Task: estimate the r2SCAN meta-GGA result for a Zn atom (bonded to 3 O; to 4 O without the defect; 2.60 Å from the defect) at an O vacancy holding one H (charge +1; as H on metal; the missing O was bonded to 2 Ga and 2 Zn; nearest metals Ga at 1.8 Å, Ga at 1.9 Å, Zn at 2.6 Å, Zn at 3.3 Å and Zn at 3.6 Å) in amorphous InGaZnO4 of low density (5.24 g/cm³) (remark: not checked against measurements; a learned potential made the glass; without the cell's charged background, about 0.2 eV higher per unit of positive charge; with the core hole its sign may differ).
Answer: initial-state chemical shift of the Zn 1s binding energy from its mean in the defect-free film 1.01 eV and defect-induced initial-state shift in the Zn 1s binding energy of the same atom 0.33 eV